Calculated properties

Y5Ge3 (space group P63/mcm), As substituting for Ge, 1 in 12 by r²SCAN => lattice parameter along the a axis 8.497 Å, c 6.416 Å, mean distance between the dopant and its 11 nearest neighbours 3.236 Å, atomic volume change ΔΩ/Ω0 -0.391 %
ZrP2O7 (space group Pnnm) by HSE => lattice parameter along the a axis 6.785 Å, unit-cell parameter b 8.468 Å, c 5.429 Å